Simulation summary

compound & case & theory & remark & base-10 logarithm of the per-site net rate in s⁻¹ at 150 °C, assuming no competing reactions & base-10 logarithm of the per-site net rate in s⁻¹ at 250 °C, assuming no competing reactions & base-10 logarithm of the per-site net rate in s⁻¹ at 350 °C, assuming no competing reactions & base-10 logarithm of the per-site net rate in s⁻¹ at 450 °C, assuming no competing reactions \\
\hline
amorphous HfO2 with 6.7 OH per nm², carrying the product of Mo(cht)(CO)3 → Mo(cht)(CO)2* + CO & reaction Mo(cht)(CO)2* + H2 → MoH(CO)2(cht·H)*, 1.19 nm² cell, gas at 10 Pa & transition-state theory on ωB97M-V//r2SCAN+rVV10 & not checked against measurements; a barrierless path may exist; a lower path may exist; one patch of a glass that a learned potential made; the precursor's own reaction is doubtful; the product can fall back, so it assumes a further step that takes 1 s; the reference surface relaxed to a lower form; the saddle may be that of another motion; the surface rearranged as it relaxed & -15.2 & -14.1 & -13.6 & -13.2 \\